Computed values

We ran harmonic transition-state theory on r2SCAN+rVV10//rev-vdW-DF2 on the reaction Mo((CH3)3CN)2(N(CH3)2)2* → Mo((CH3)3CN)(N(CH3)2)2* + (CH3)3CN* on Si-terminated Mo3Si(110) (remark: the same calculation in rev-vdW-DF2 missed its lab check on barriers; the barrier may be far too high, as the path may not begin at the reactant's lowest pose) and found that its log10 of the forward rate constant in s⁻¹ at 200 °C is -3.8, its log10 of the forward rate constant in s⁻¹ at 300 °C is -1.0 and its log10 of the forward rate constant in s⁻¹ at 400 °C is 1.0. When the recoil ejection of W from the surface of initially bare W(110), then modified (added O: 7.1 per nm²) (kick along the outward normal to the W atom, which has 10 W-W and 2 W-O bonds to the surface and lies 1.15 Å below the highest atom, 0.85 nm² cell at 0 K) is calculated with PBEsol on r2SCAN geometries (remark: the same calculation in r2SCAN missed its lab check on differences between elements' cohesive energies; may be of another electronic state than r2SCAN's; the free atom's calculated spin isn't the real one's), the single-point removal energy of neutral W with no geometry optimization is 12.61 eV. When O-site vacancy in a low-density amorphous InGaZnO4 model (5.24 g/cm³) (N = 168 atoms, sample 6) is calculated with DD-PBE0 + transition-state theory with r2SCAN prefactors (remark: a learned potential made the glass; not checked against measurements; corrected for the glass's own relaxation), the log₁₀(D / cm² s⁻¹) in charge state +2 at 100 °C is -25.9 and the log₁₀(D / cm² s⁻¹) in charge state +2 at 200 °C is -20.3. When He_i in VSi2 (#180) (energetically most favorable site, chemical potential taken from gaseous He) is calculated with RPBE on rescaled r2SCAN geometries (remark: not checked against measurements), the solution energy E_sol excluding zero-point energy is 5.17 eV and the solution energy with zero-point vibrational energy (ZPVE) evaluated at the r2SCAN level is 5.30 eV. When the thermal ALD sequence NiCl2 → SiHCl3 → H2 for NiSi on NiSi(010) with mixed Ni/Si termination, axes b < a < c (doses: 10 Pa for 2 s then 100 Pa for 10 s then 100 Pa for 10 s, with 5 s purges) is calculated with a mean-field microkinetic model on rev-vdW-DF2 (worse than guessing on published processes) (remark: this model missed its lab check; growth may be false or begin too cold, as the functionals may put it too far downhill; growth from the precursor alone may be false; saturation is unsure, as dense layers rebuild the surface; unlimited, CVD-like growth from an endless supply of gas, off the film's composition, with solid NiCl2 favoured; the amount may depend on the film's assumed reach), the net GPC (Ni, 300 °C) is 24 atoms/nm² and the net GPC (Si, 300 °C) is 12 atoms/nm². When the gas-phase oxidative addition Ir(hfac)(CO) + HI → IrH(hfac)I(CO) (hfac: hexafluoroacetylacetonate) is calculated with r2SCAN-D4//ωB97X-D3(BJ) (remark: the same calculation in ωB97M-V missed its lab check on transition metals' reaction enthalpies), the H(products) − H(reactants) at 298 K is -240.4 kJ mol⁻¹. We ran r2SCAN+rVV10 on layered hexagonal (held flat) GaN with Ca on 8.33% of the cation sites and Hf on 8.33% of the cation sites (clamped to the wurtzite phase's (0001) plane at -2% biaxial strain, one quasi-random Ga40Ca4Hf4N48 cell) and found that its volume per cation is 23.51 Å^3, its lattice constant ratio (c/a) is 1.662 and its in-plane film stress, averaged over the two in-plane directions (tensile > 0) is -23.7 GPa. When cleavage through a sheet of Bi on Cu sites in the (111) plane of Cu (Fm-3m) (2.01 Bi per nm² or 1 per 9 primitive cells of the plane, neutral cell, cut between atomic planes 2.06 Å apart) is calculated with DFT (r2SCAN), the tensile stress across the cleavage plane when rigidly opened by 0.25 Å is 15.4 GPa, the tensile stress across the cleavage plane when rigidly opened by 0.45 Å is 18.2 GPa, the tensile stress across the cleavage plane when rigidly opened by 0.65 Å is 17.3 GPa, the tensile stress across the cleavage plane when rigidly opened by 0.9 Å is 14.5 GPa, the tensile stress across the cleavage plane when rigidly opened by 1.4 Å is 8.59 GPa and the tensile stress across the cleavage plane when rigidly opened by 2.2 Å is 3.06 GPa. We ran rev-vdW-DF2 on an ordered monolayer of the phosphonic acid C8H19O3P (R-PO(OH)2 → RPO3H* + ½ H2, R = octyl) on pristine TiC(100) (coverage 4.29 molecules nm⁻², 2 per surface cell) (remark: not checked against measurements) and found that its reaction energy per molecule relative to the uncoated surface and gas-phase molecules (negative = favorable) is -2.34 eV, its areal reaction energy ΔE/A (uncoated surface and gas as reference, ΔE < 0 favorable) is -10.0 eV/nm² and its bare-surface work function Φ0 is 4.71 eV. We ran r2SCAN+rVV10 on the band of the B-O stretch of OH bonded to B (mixed with the B-O stretch of O bonded to B and Si; one mode per cell) at the reacting site after the step B-O-H* + Hf(NMe2)4 → B-O-Hf(NMe2)3* + HNMe2 (earlier: BCl3 binds at O-H and loses Cl as HCl, then H2O replaces the grafted group's Cl with OH, releasing HCl (twice)) on hydroxylated (101) face of α-cristobalite SiO2 with 4.9 OH nm⁻² present as single silanols (simulation cell of 1.6 nm²) (remark: such values missed their lab check in r2SCAN+rVV10; the product may have lower forms) and found that its harmonic wavenumber is 1313 1/cm and its harmonic frequency of the deuterated isotopologue (D replacing H) is 1308 1/cm. When RuF5* → RuF4* + F* on Ru(0001) precovered with 9.8 O/nm² (A = 1.02 nm²) is calculated with r2SCAN+rVV10//rev-vdW-DF2 (remark: the same calculation in rev-vdW-DF2 missed its lab check on clean surfaces' barriers; it binds differently on the clean surface), the ΔETS relative to the clean surface (gas-phase reference for both) is 2.83 eV. We ran LC-ωPBE-D3(BJ)/SMD//B3LYP-D4 on F⁻ attack, with NH4⁺, on the Si-Si bond of SiF2-Si in water, at an edge site of a ten-atom Si cluster capped with H that models a Si(100) surface (associative route in 1 M pre-associated etchant with 3 extra explicit solvent waters) (remark: this method missed its lab check) and found that its Gibbs free energy barrier at 25 °C (largest rise from the reactants or any preceding minimum) is 71.9 kJ mol⁻¹ and its log10 of the Eyring rate constant per bond (s⁻¹) at 25 °C and 1 M preassociated etchant is 0.2. We ran r2SCAN+rVV10 on an anatase TiO2 supercell of 16 formula units with 1 Lu and 1 Ta substituting for Ti (most stable configuration found, fully relaxed cell) (remark: this method missed its lab check; the rutile cell can't hold a distortion that may lower it; these methods wrongly put other TiO2 phases below rutile) and found that its total-energy difference (this phase minus rutile) is 5.9 meV per formula unit. We ran DD-PBE0 on HSE06 geometries on the Sc_Ga–Fe_Ga pair in alpha-GaN (charge 0, spin 5/2, about C1 symmetry, nucleus: Fe with 4 N at 1.94 to 1.97 Å, part of the defect and with the most spin) and found that its net spin within the atom's Voronoi cell is 4.050 electrons. We ran harmonic transition-state theory on optB88-vdW//rev-vdW-DF2 on the reaction CHCHCCHCH* + O* → CHCHCCHC* + OH* on Rh(100) (remark: the same calculation in rev-vdW-DF2 missed its lab check on barriers) and found that its log₁₀(k1/s⁻¹), forward step, per site with θ = 1 for each adsorbed reactant, T = 200 °C is 5.0, its log₁₀(k1/s⁻¹), forward step, per site with θ = 1 for each adsorbed reactant, T = 300 °C is 6.3, its log₁₀(k1/s⁻¹), forward step, per site with θ = 1 for each adsorbed reactant, T = 400 °C is 7.2 and its log10 of the site-normalized backward rate constant in s⁻¹ at unit coverages, 300 °C is 9.8. We ran DFT (r2SCAN) on Pt at the Σ13 (510)[001] STGB in bcc Mo (ground-state solute position, one solute per 0.76 nm² of boundary) and found that its distance from the Pt solute to the nearest Mo atom is 2.86 Å, its q_Bader of the Pt solute is -1.15 e and its Voronoi volume of the Pt solute is 19.1 Å^3. When the short-circuited Pt(111)/Pca2_1-Hf0.5Zr0.5O2(001)/Pt(111) heterostructure (8-cation-layer film, cation-ordered, fcc Pt electrodes strained to the film's lattice, monodomain, sharp interfaces, polarization referenced to the cubic fluorite phase) is calculated with PBEsol on r2SCAN+rVV10 geometries (remark: not checked against measurements; the electrode is strained by up to 5.7%; an electrode reconstructed), the normal component of the electric field within the film (negative if directed against the polarisation) is 2.2 MV/cm. When the V_Y–N_O pair in cubic Y2O3 (#206) (charge +1, C1 symmetry, local vibrational mode: the 2nd highest of 3 found about its light atoms, an asymmetric O-N-O stretch) is calculated with DFT (r2SCAN) (remark: its lab check passed, but had no case like this; the defect has a further local mode, which wasn't calculated), the harmonic wavenumber is 848 1/cm and the harmonic frequency ω with nitrogen-15 substituted for the defect's nitrogen-14 atom is 832 1/cm. We ran r2SCAN+rVV10 on the etch step (*Ge)GeBr3 + HF(g) + H2O(g) → *GeH + GeBr3F(g) + H2O(g) (HF breaking the last Ge-Ge back bond, with H2O as the proton's relay) on Ge(111), with one H on each top Ge atom (1.25 nm² cell) and found that its ZPE correction to Ea (adsorbed state → TS) is -0.13 eV, its zero-point energy difference, transition state minus isolated reactants is 0.03 eV, its E_coads(with ZPE) − E_coads(without ZPE) for both molecules before reaction is 0.16 eV and its zero-point contribution to ΔE_rxn from separated reactants to separated products is 0.00 eV. When the reaction Al(OH)3* → Al(OH)3(g) at the added Al atom (originally bonded to 5 F) on α-AlF3(01-12) with a single AlF3 ad-unit (cell area 1.92 nm²) is calculated with ωB97M-V//r2SCAN+rVV10 (remark: not checked against measurements; a state is an ion pair, not a neutral adsorbed molecule), the energy to desorb the etch product is 4.49 eV. When the V_Ga–S_As pair in CuAu-I ordered In0.5Ga0.5As (#115) (ordered phase of the alloy, minimum-energy defect configuration at each q) is calculated with DD-r2SCAN (remark: not checked against measurements), the relaxation volume in charge state -2 with the Fermi level at the valence band maximum is -15.1 Å^3, the V_rel (q = -2, EF = CBM) is -47.0 Å^3, the ∂E^f/∂ε_biax, (001) plane, tensile ε > 0, q = -2, EF = VBM is 96 meV/%, the min ∂E_form/∂ε for uniaxial stress along tetragonal [100], tension positive, minimum taken over orientations, charge state q = -2, εF = VBM is 34 meV/% and the max. dE_f/dε over orientations (uniaxial stress ∥ [100], tetragonal cell, tensile ε > 0, q = -2, EF = E_VBM) is 60 meV/%. When the S_O–Al_Hf pair in monoclinic HfO2 (#14) (charge 0, spin 1/2, on the O site with 3 Hf at a mean 2.08 Å, about C1 symmetry, nucleus: Hf with 7 O at 2.08 to 2.24 Å and 1 S at 3.02 Å, 3.02 Å from the atom with the most spin) is calculated with PBEsol on HSE06 geometries (remark: this charge is never the stable one), the net spin within the atom's Voronoi cell is -0.005 electrons. We ran HSE06 ΔSCF on r2SCAN+rVV10 geometries on a C atom (bonded to 3 H and C; one of 2 alike) of intact adsorbed AlMe2(OiPr) on hydroxyl-covered monoclinic ZrO2(-111) with a bridging OH density of 4.5 × 10¹⁴ cm⁻² (adsorbate coverage of 0.75 per nm²) (remark: its lab check passed, but had no case like this; a bond of the surface opens) and found that its C 1s core ionization energy (relative to the vacuum level of the surface with no adsorbate, calibrated using one experimental peak) is 289.30 eV. We ran PBEsol on HSE06 geometries on the Mg_Si–Ga_Si pair in 4H-SiC (4H polytype, charge 0, spin 3/2, on the hexagonal site of Si and the quasi-cubic site of Si, about Cs symmetry, nucleus: Si with 4 C at 1.85 to 1.88 Å, 5.02 Å from the atom with the most spin, mean of 2 alike) (remark: the isotropic part lacks core polarization) and found that its Fermi-contact hyperfine coupling a for silicon-29 is 5.80 MHz and its ²⁹Si dipolar hyperfine coupling T (A∥ = a_iso + 2T) is -0.30 MHz.